r2SCAN+rVV10 run on clean monoclinic HfO2(-111) substrate after InCl3 adsorption, coverage 0.76 per nm², intact finished: shortest bond length between an Cl atom of the adsorbate and an Hf atom of the surface = 2.70 Å, shortest bond length between an In atom of the adsorbate and an O atom of the surface = 2.04 Å, maximum change in In–Cl bond length upon adsorption = 0.170 Å